Computed values

r2SCAN gives tetragonal SrEuAg2S2F2 [#99] a field gradient Vzz (Eu) of 5.55 ×10²¹ V/m², a field gradient's asymmetry (Eu) of 0.00, a quadrupole coupling size (Eu) of 121 MHz, a highest NQR line (Eu) of 36.3 MHz, a field gradient Vzz (F) of -0.93 ×10²¹ V/m² and a field gradient's asymmetry (F) of 0.50.
r2SCAN gives tetragonal Sr2AuSn [#123] a field gradient Vzz (Sr) of -2.10 ×10²¹ V/m², a field gradient's asymmetry (Sr) of 0.00, a quadrupole coupling size (Sr) of 15.5 MHz, a highest NQR line (Sr) of 2.58 MHz, a field gradient Vzz (Sn) of -24.5 ×10²¹ V/m² and a field gradient's asymmetry (Sn) of 0.00.